Computed values

Ge(001)-(2×1):H surface (termination intact outside the sites involved), gain peak (mostly the antisymmetric stretch of H bonded to B and Ge) in the infrared difference spectrum (after less before, reacting groups only, field normal to the surface, 20 cm-1 line width) of the step B2H6(g) → BH3* + BH3(g) (at the two atoms of one dimer (bare Ge and bare Ge)), 2.6 nm² surface cell by r²SCAN+rVV10 (remark: the product may have lower forms) => ν̃_harm 1377 cm^-1
3C-GaP, magnesium substituting for gallium next to silicon substituting for gallium, charge 0, Cs symmetry, local vibrational mode: the 2nd highest of 4 found about its light atoms by PBEsol at r²SCAN's lattice => harmonic wavenumber for a supercell of 64 lattice sites with single-k-point sampling 444 cm^-1